Simulation summary

r²SCAN run on La₃CuO₅ (Fmm2), spin-paired calculation finished: ρ = 6.03 g/cm³, E_coh = 6.44 eV/atom
r2SCAN+D4 run on W₃Se₂S₁₄ (001) (P1) finished: surface energy γ = 0.11 J m-2